Computed values

We ran transition-state theory on rev-vdW-DF2//r2SCAN+rVV10 (no better than guessing on published processes) on the initial uptake of Si2H6 with no inhibitor on bare Si(100), with buckled dimers (p(2×2)) versus methylated amorphous SiO2 (a model of SiOCH), with 2.8 Si-CH3 and 1.4 OH per nm² (precursor at 10 Pa) (remark: this method missed its lab check on sticking probabilities; first steps on ideal surfaces, not a film's selectivity; one patch of a glass that a learned potential made; the slab may have a lower form; this approach missed its lab check on selectivity) and found that its log10 uptake rate ratio (bare Si to SiOCH) at 400 °C is 10.3.